BaIrSbO6 (P312); r2SCAN; net magnetic moment μ 0.00 Bohr magnetons per atom
FeRh2O6 (P-31m); r2SCAN+U; net magnetic moment μ 0.22 Bohr magnetons per atom